| compound | space group | functional | result |
|---|---|---|---|
| orthorhombic LaAsS | #62 | r2SCAN | number of electrons in occupied 5d states per La atom 1.9; number of electrons in occupied 4f states per La atom 0.2; occupied La 4f band centre relative to the VBM -1.83 eV; number of electrons in occupied 4s states per As atom 1.7; occupied As 4s band centre relative to the VBM -10.27 eV; number of electrons in occupied 4p states per As atom 3.4 |
| monoclinic Cu2AgF4 | #15 | r2SCAN+U | number of electrons in occupied 4d states per Ag atom 9.9; occupied Ag 4d band centre relative to the VBM -2.13 eV; number of electrons in occupied 3d states per Cu atom 9.5; occupied Cu 3d band centre relative to the VBM -3.08 eV; number of electrons in occupied 2p states per F atom 5.7; occupied F 2p band centre relative to the VBM -5.38 eV |
| monoclinic TiCuKSe3 | #11 | r2SCAN | number of electrons in occupied 4p states per Se atom 4.8; occupied Se 4p band centre relative to the VBM -3.16 eV |
| Cu8AuZn4 | Pmm2 | r2SCAN | number of electrons in occupied 3d states per Cu atom 9.8; mean energy of the filled copper 3d states measured from the Fermi level -3.10 eV; number of electrons in occupied 5d states per Au atom 9.7; mean energy of the filled gold 5d states measured from the Fermi level -4.77 eV; number of electrons in occupied 3d states per Zn atom 10; mean energy of the filled zinc 3d states measured from the Fermi level -7.67 eV |
| rhombohedral AlPtMgBa | #160 | r2SCAN | number of electrons in occupied 5p states per Ba atom 6.0; mean energy of the filled barium 5p states measured from the Fermi level -14.25 eV; number of electrons in occupied 5d states per Pt atom 9.3; mean energy of the filled platinum 5d states measured from the Fermi level -3.40 eV; number of electrons in occupied 3p states per Al atom 2.8; mean energy of the filled aluminum 3p states measured from the Fermi level -2.61 eV |
| trigonal VInF6 | #163 | r2SCAN+U | number of electrons in occupied 5s states per In atom 0.4; occupied In 5s band centre relative to the VBM -7.47 eV; number of electrons in occupied 5p states per In atom 0.5; occupied In 5p band centre relative to the VBM -5.80 eV; number of electrons in occupied 3d states per V atom 2.9; occupied V 3d band centre relative to the VBM -2.23 eV |
| Zr3PdAl3Ge2 | P-62m | r2SCAN | number of electrons in occupied 4s states per Ge atom 1.2; mean energy of the filled germanium 4s states measured from the Fermi level -9.74 eV; number of electrons in occupied 4p states per Ge atom 3.0; mean energy of the filled germanium 4p states measured from the Fermi level -3.73 eV |
| K3Er2TmO6 | C2/m | r2SCAN | number of electrons in occupied 3p states per K atom 6.0; occupied K 3p band centre relative to the VBM -12.23 eV; number of electrons in occupied 5d states per Er atom 1.2; occupied Er 5d band centre relative to the VBM -1.70 eV; number of electrons in occupied 5d states per Tm atom 1.2; occupied Tm 5d band centre relative to the VBM -1.69 eV |
| Y2RhIn8 | P4/mmm | r2SCAN | number of electrons in occupied 4d states per Y atom 2.4; mean energy of the filled yttrium 4d states measured from the Fermi level -2.33 eV; number of electrons in occupied 4d states per Rh atom 8.5; mean energy of the filled rhodium 4d states measured from the Fermi level -2.58 eV; number of electrons in occupied 5s states per In atom 1.1; mean energy of the filled indium 5s states measured from the Fermi level -5.82 eV |
| orthorhombic TiYS3 | #62 | r2SCAN | number of electrons in occupied 4d states per Y atom 1.8; number of electrons in occupied 3d states per Ti atom 2.7; mean energy of the filled titanium 3d states measured from the Fermi level -3.03 eV; number of electrons in occupied 3p states per S atom 4.7; mean energy of the filled sulfur 3p states measured from the Fermi level -3.85 eV |
| tetragonal V2BaP2 | #139 | r2SCAN | number of electrons in occupied 5p states per Ba atom 6.0; mean energy of the filled barium 5p states measured from the Fermi level -13.93 eV; number of electrons in occupied 3d states per V atom 4.0; mean energy of the filled vanadium 3d states measured from the Fermi level -1.86 eV; number of electrons in occupied 3p states per P atom 4.2; mean energy of the filled phosphorus 3p states measured from the Fermi level -3.44 eV |
| NiRu3Ga4 | Pmmm | r2SCAN | number of electrons in occupied 3d states per Ni atom 8.9; mean energy of the filled nickel 3d states measured from the Fermi level -1.75 eV; number of electrons in occupied 4d states per Ru atom 7.5; mean energy of the filled ruthenium 4d states measured from the Fermi level -2.17 eV; number of electrons in occupied 4s states per Ga atom 1.0; mean energy of the filled gallium 4s states measured from the Fermi level -7.56 eV |
| orthorhombic MoZnBa2N4 | #59 | r2SCAN | number of electrons in occupied 2p states per N atom 4.4; occupied N 2p band centre relative to the VBM -2.08 eV |
| tetragonal Zn2Rh3Fe | #123 | r2SCAN | number of electrons in occupied 3d states per Fe atom 6.4; mean energy of the filled iron 3d states measured from the Fermi level -3.77 eV; number of electrons in occupied 4d states per Rh atom 8.6; mean energy of the filled rhodium 4d states measured from the Fermi level -2.33 eV; number of electrons in occupied 3d states per Zn atom 10; mean energy of the filled zinc 3d states measured from the Fermi level -6.84 eV |
| monoclinic NiAgAc2O6 | #14 | r2SCAN+U | number of electrons in occupied 4d states per Ag atom 9.1; mean energy of the filled silver 4d states measured from the Fermi level -4.50 eV; number of electrons in occupied 3d states per Ni atom 8.1; mean energy of the filled nickel 3d states measured from the Fermi level -3.30 eV; number of electrons in occupied 6d states per Ac atom 1.0; mean energy of the filled actinium 6d states measured from the Fermi level -3.09 eV |
| orthorhombic Bi2SeS2 | #71 | r2SCAN+rVV10 | number of electrons in occupied 6s states per Bi atom 2.0; occupied Bi 6s band centre relative to the VBM -10.23 eV; number of electrons in occupied 6p states per Bi atom 2.2; number of electrons in occupied 4p states per Se atom 4.7; occupied Se 4p band centre relative to the VBM -1.74 eV; number of electrons in occupied 3p states per S atom 4.7 |
| monoclinic MoNpBi2O8 | #12 | r2SCAN+U | number of electrons in occupied 6s states per Bi atom 1.8; occupied Bi 6s band centre relative to the VBM -8.68 eV; number of electrons in occupied 6p states per Bi atom 1.2; occupied Bi 6p band centre relative to the VBM -4.87 eV; number of electrons in occupied 6d states per Np atom 1.6; occupied Np 6d band centre relative to the VBM -4.70 eV |
| monoclinic C16H10HgN4S4 | #5 | r2SCAN+rVV10 | number of electrons in occupied 1s states per H atom 0.7; occupied H 1s band centre relative to the VBM -5.57 eV; number of electrons in occupied 3p states per S atom 3.9; occupied S 3p band centre relative to the VBM -3.12 eV |
| monoclinic NpSr3Na2O6 | #12 | r2SCAN+U | number of electrons in occupied 6d states per Np atom 1.5; occupied Np 6d band centre relative to the VBM -3.19 eV; number of electrons in occupied 5f states per Np atom 3.7; occupied Np 5f band centre relative to the VBM -0.80 eV; number of electrons in occupied 2p states per O atom 5.1; occupied O 2p band centre relative to the VBM -2.46 eV |
| monoclinic VPaKO5 | #15 | r2SCAN | number of electrons in occupied 3p states per K atom 5.9; occupied K 3p band centre relative to the VBM -13.96 eV; number of electrons in occupied 6d states per Pa atom 1.6; occupied Pa 6d band centre relative to the VBM -5.73 eV; number of electrons in occupied 5f states per Pa atom 1.5; occupied Pa 5f band centre relative to the VBM -4.48 eV |
| Cs2Se5 | P212121 | r2SCAN+rVV10 | number of electrons in occupied 5p states per Cs atom 6.0; occupied Cs 5p band centre relative to the VBM -8.11 eV; number of electrons in occupied 4p states per Se atom 4.4; occupied Se 4p band centre relative to the VBM -2.55 eV |
| orthorhombic Zn5AgBa2 | #63 | r2SCAN | number of electrons in occupied 5p states per Ba atom 6.0; mean energy of the filled barium 5p states measured from the Fermi level -13.82 eV; number of electrons in occupied 4d states per Ag atom 9.9; mean energy of the filled silver 4d states measured from the Fermi level -5.00 eV; number of electrons in occupied 3d states per Zn atom 10; mean energy of the filled zinc 3d states measured from the Fermi level -7.35 eV |
| triclinic C11H14Cl2F4N2OOs | #2 | r2SCAN+rVV10 | number of electrons in occupied 2p states per F atom 5.6; occupied F 2p band centre relative to the VBM -5.49 eV |
| Zr3Fe2Si4 | C2/m | r2SCAN | number of electrons in occupied 4d states per Zr atom 3.2; mean energy of the filled zirconium 4d states measured from the Fermi level -2.63 eV; number of electrons in occupied 3d states per Fe atom 7.0; mean energy of the filled iron 3d states measured from the Fermi level -2.20 eV; number of electrons in occupied 3p states per Si atom 3.0; mean energy of the filled silicon 3p states measured from the Fermi level -3.78 eV |